At the DFT (r2SCAN) level, BaSrAg₂Ga₂ (#164) shows a volume of 27.6 Å³/atom.
At the PET-MAD-S 1.6+D3(BJ) (machine-learned potential) level, Si₃H₁₂GaN (#160) shows a volume of 12.0 Å³/atom.